DFT results

crystal	symmetry	case	theory	remark	p contribution to the site's PAW-sphere spin magnetisation [electrons]
monoclinic HfO2	P21/c	defect pair of a Ta dopant on a Hf site and N at an interstitial site, charge +1, spin 1/2, about C1 symmetry, nucleus: O with 4 Hf at 2.13 to 2.29 Å, 2.79 Å from the atom with the most spin	DFT-HSE06	this charge is never the stable one	0.009